With DFT (PBE), we obtain for the Y-Rh-Zn compound Y2RhZn (P4/mmm) (+1.5% biaxial strain in the (001) plane) a calculated E_g of 0.00 eV. With GW (G0W0@PBEsol), we obtain for BAlN2 (P-4m2) a calculated E_g of 4.54 eV.